With r²SCAN, we obtain for a Zn atom (neighbours O at 1.93, 2.01, 2.14 and 2.18 Å; nearest metal Zn at 2.96 Å; 2.03 Å from the defect) at an O vacancy (charge +1; the missing O was bonded to 4 Zn; nearest metals Zn at 2.0 Å, Zn at 2.0 Å, Zn at 2.1 Å, Zn at 2.2 Å and Zn at 2.8 Å) in amorphous GaZnO_x (Ga/Zn = 1/5) (remark: not checked against measurements; a learned potential made the glass; it may ionize in a larger cell; the isotropic part lacks core polarization; this form is never the stable one in HSE06) a Fermi contact term a_iso for ⁶⁷Zn of 18.7 MHz, a ⁶⁷Zn hyperfine tensor eigenvalue closest to zero of 16.3 MHz, a principal ⁶⁷Zn HFCC (middle in magnitude) of 18.2 MHz and a principal ⁶⁷Zn HFCC (largest in magnitude) of 21.7 MHz.
With LAK on r²SCAN geometries, we obtain for a Zn atom (neighbours O at 1.91, 1.96 and 1.96 Å; nearest metal Ga at 2.61 Å; 4.74 Å from the defect) at an O vacancy holding one H (charge 0; as H on metal; the missing O was bonded to 1 In, 1 Ga and 2 Zn; nearest metals Zn at 1.7 Å, Zn at 1.9 Å, Ga at 2.2 Å, In at 2.4 Å and Ga at 3.5 Å) in amorphous indium gallium zinc oxide with an atomic ratio of In:Ga:Zn = 1:4:1 (remark: not checked against measurements; a learned potential made the glass; the isotropic part lacks core polarization; this form is never the stable one in HSE06) a Fermi contact term a_iso for ⁶⁷Zn of 169 MHz, a ⁶⁷Zn hyperfine tensor eigenvalue closest to zero of 156 MHz, a principal ⁶⁷Zn HFCC (middle in magnitude) of 157 MHz and a principal ⁶⁷Zn HFCC (largest in magnitude) of 193 MHz.
With LAK on r²SCAN geometries, we obtain for a Zn atom (neighbours O at 1.95, 2.00, 2.01 and 2.03 Å; nearest metal Zn at 2.71 Å; 4.12 Å from the defect) at an O vacancy (charge +1; the missing O was bonded to 1 In and 2 Ga; nearest metals Ga at 1.8 Å, In at 2.1 Å, Ga at 2.6 Å, Ga at 3.4 Å and Ga at 3.7 Å) in amorphous indium gallium zinc oxide with an atomic ratio of In:Ga:Zn = 2:3:1 (remark: not checked against measurements; a learned potential made the glass; the isotropic part lacks core polarization; this form is never the stable one in HSE06) a Fermi contact term a_iso for ⁶⁷Zn of 11.4 MHz, a ⁶⁷Zn hyperfine tensor eigenvalue closest to zero of 11.1 MHz, a principal ⁶⁷Zn HFCC (middle in magnitude) of 11.1 MHz and a principal ⁶⁷Zn HFCC (largest in magnitude) of 12.0 MHz.
With HSE06 on r²SCAN geometries, we obtain for a Zn atom (neighbours O at 1.91, 1.95, 1.97 and 2.06 Å; H at 1.76 Å; nearest metal Ga at 3.08 Å; 1.76 Å from the defect) at interstitial H (charge 0; as H on metal; nearest metals Zn at 1.7 Å, Zn at 1.8 Å, Ga at 3.1 Å, Ga at 3.2 Å and Zn at 3.7 Å) in amorphous indium gallium zinc oxide with an atomic ratio of In:Ga:Zn = 1:1:4 (remark: a learned potential made the glass; the structure isn't a minimum in HSE06; the isotropic part lacks core polarization; this form is never the stable one in HSE06) a Fermi contact term a_iso for ⁶⁷Zn of -71.0 MHz, a ⁶⁷Zn hyperfine tensor eigenvalue closest to zero of -61.3 MHz, a principal ⁶⁷Zn HFCC (middle in magnitude) of -62.6 MHz and a principal ⁶⁷Zn HFCC (largest in magnitude) of -89.3 MHz.
With LAK on r²SCAN geometries, we obtain for a Zn atom (neighbours O at 1.91, 1.98 and 2.05 Å; nearest metal In at 3.00 Å; 2.16 Å from the defect) at an O vacancy holding one H (charge 0; as H on metal; the missing O was bonded to 1 In and 2 Zn; nearest metals In at 1.6 Å, Zn at 2.2 Å, Zn at 2.4 Å, Zn at 3.1 Å and Ga at 3.4 Å) in amorphous In-Ga-Zn oxide (In:Ga:Zn = 1:1:2) (remark: not checked against measurements; a learned potential made the glass; it may ionize in a larger cell; the isotropic part lacks core polarization; this form is never the stable one in HSE06) a Fermi contact term a_iso for ⁶⁷Zn of 83.0 MHz, a ⁶⁷Zn hyperfine tensor eigenvalue closest to zero of 76.0 MHz, a principal ⁶⁷Zn HFCC (middle in magnitude) of 79.0 MHz and a principal ⁶⁷Zn HFCC (largest in magnitude) of 94.0 MHz.
With LAK on r²SCAN geometries, we obtain for a Zn atom (neighbours O at 1.91, 1.99 and 2.06 Å; nearest metal Zn at 2.87 Å; 1.91 Å from the defect) at an O vacancy (charge +1; the missing O was bonded to 4 Zn; nearest metals Zn at 1.9 Å, Zn at 1.9 Å, Zn at 2.1 Å, Zn at 2.8 Å and Ga at 3.3 Å) in amorphous Ga-Zn oxide (Ga:Zn = 1:1) (remark: not checked against measurements; a learned potential made the glass; the isotropic part lacks core polarization; this form is never the stable one in HSE06) a Fermi contact term a_iso for ⁶⁷Zn of 177 MHz, a ⁶⁷Zn hyperfine tensor eigenvalue closest to zero of 168 MHz, a principal ⁶⁷Zn HFCC (middle in magnitude) of 173 MHz and a principal ⁶⁷Zn HFCC (largest in magnitude) of 191 MHz.
With LAK on r²SCAN geometries, we obtain for a Zn atom (neighbours O at 1.97, 1.98, 1.99, 2.20 and 2.33 Å; nearest metal Ga at 2.90 Å; 4.15 Å from the defect) at an O vacancy holding one H (charge 0; as H on metal; the missing O was bonded to 2 Ga and 1 Zn; nearest metals Ga at 1.7 Å, Ga at 1.8 Å, Zn at 2.4 Å, Ga at 2.9 Å and Ga at 3.1 Å) in amorphous GaZnO_x (Ga/Zn = 5/1) (remark: not checked against measurements; a learned potential made the glass; the isotropic part lacks core polarization; this form is never the stable one in HSE06) a Fermi contact term a_iso for ⁶⁷Zn of 8.8 MHz, a ⁶⁷Zn hyperfine tensor eigenvalue closest to zero of 8.0 MHz, a principal ⁶⁷Zn HFCC (middle in magnitude) of 8.2 MHz and a principal ⁶⁷Zn HFCC (largest in magnitude) of 10.2 MHz.
With LAK on r²SCAN geometries, we obtain for a Zn atom (neighbours O at 1.89, 1.90, 2.12 and 2.19 Å; nearest metal Ga at 2.87 Å; 3.87 Å from the defect) at an O vacancy (charge +1; the missing O was bonded to 2 Ga and 1 Zn; nearest metals Ga at 1.9 Å, Ga at 1.9 Å, Zn at 2.8 Å, Ga at 3.2 Å and Ga at 3.3 Å) in amorphous indium gallium zinc oxide with an atomic ratio of In:Ga:Zn = 1:3:2 (remark: not checked against measurements; a learned potential made the glass; the isotropic part lacks core polarization; this form is never the stable one in HSE06) a Fermi contact term a_iso for ⁶⁷Zn of -5.6 MHz, a ⁶⁷Zn hyperfine tensor eigenvalue closest to zero of -5.4 MHz, a principal ⁶⁷Zn HFCC (middle in magnitude) of -5.6 MHz and a principal ⁶⁷Zn HFCC (largest in magnitude) of -5.9 MHz.
Calculations on a Zn atom (neighbours O at 1.93, 1.95, 1.98 and 2.36 Å; H at 1.78 Å; nearest metal Zn at 2.69 Å; 1.78 Å from the defect) at interstitial H (charge 0; as H on metal; nearest metals Zn at 1.7 Å, Zn at 1.8 Å, Zn at 2.1 Å, Zn at 3.5 Å and Ga at 3.5 Å) in amorphous indium gallium zinc oxide with an atomic ratio of In:Ga:Zn = 2:1:3 with r²SCAN (remark: a learned potential made the glass; the structure isn't a minimum in HSE06; the isotropic part lacks core polarization; this form is never the stable one in HSE06) yield a Fermi contact term a_iso for ⁶⁷Zn of -36.4 MHz, a ⁶⁷Zn hyperfine tensor eigenvalue closest to zero of -26.8 MHz, a principal ⁶⁷Zn HFCC (middle in magnitude) of -36.3 MHz and a principal ⁶⁷Zn HFCC (largest in magnitude) of -46.0 MHz.
With LAK on r²SCAN geometries, we obtain for a Zn atom (neighbours O at 1.85, 1.90 and 2.06 Å; nearest metal Ga at 2.97 Å; 6.06 Å from the defect) at an O vacancy (charge +1; the missing O was bonded to 2 In and 1 Ga; nearest metals In at 2.4 Å, In at 2.5 Å, Ga at 3.1 Å, Ga at 3.1 Å and In at 3.5 Å) in amorphous InGaZnO4 of low density (5.24 g/cm³) (remark: not checked against measurements; a learned potential made the glass; the isotropic part lacks core polarization; this form is never the stable one in HSE06) a Fermi contact term a_iso for ⁶⁷Zn of 65.9 MHz, a ⁶⁷Zn hyperfine tensor eigenvalue closest to zero of 56.3 MHz, a principal ⁶⁷Zn HFCC (middle in magnitude) of 62.2 MHz and a principal ⁶⁷Zn HFCC (largest in magnitude) of 79.2 MHz.
Calculations on a Zn atom (neighbours O at 1.90, 1.95 and 1.99 Å; nearest metal Zn at 2.67 Å; 1.75 Å from the defect) with the most spin in its sphere at an O vacancy (charge +1; the missing O was bonded to 4 Zn; nearest metals Zn at 1.7 Å, Zn at 1.7 Å, Zn at 2.2 Å, Zn at 3.2 Å and Zn at 3.3 Å) in amorphous GaZnO_x (Ga/Zn = 1/2) with HSE06 on r²SCAN geometries (remark: not checked against measurements; a learned potential made the glass; the structure isn't a minimum in HSE06; the isotropic part lacks core polarization; this form is never the stable one in HSE06) yield a Fermi contact term a_iso for ⁶⁷Zn of 304 MHz, a ⁶⁷Zn hyperfine tensor eigenvalue closest to zero of 290 MHz, a principal ⁶⁷Zn HFCC (middle in magnitude) of 293 MHz and a principal ⁶⁷Zn HFCC (largest in magnitude) of 329 MHz.
With LAK on r²SCAN geometries, we obtain for a Zn atom (neighbours O at 1.93, 1.95, 1.96 and 1.99 Å; nearest metal Zn at 2.99 Å; 4.02 Å from the defect) at interstitial H (charge 0; as H on metal; nearest metals Zn at 1.8 Å, Ga at 2.6 Å, Zn at 2.8 Å, In at 2.8 Å and In at 3.1 Å) in amorphous indium gallium zinc oxide with an atomic ratio of In:Ga:Zn = 4:2:3 (remark: a learned potential made the glass; the structure isn't a minimum in HSE06; the isotropic part lacks core polarization; this form is never the stable one in HSE06) a Fermi contact term a_iso for ⁶⁷Zn of 0.4 MHz, a ⁶⁷Zn hyperfine tensor eigenvalue closest to zero of -0.7 MHz, a principal ⁶⁷Zn HFCC (middle in magnitude) of -1.6 MHz and a principal ⁶⁷Zn HFCC (largest in magnitude) of 3.3 MHz.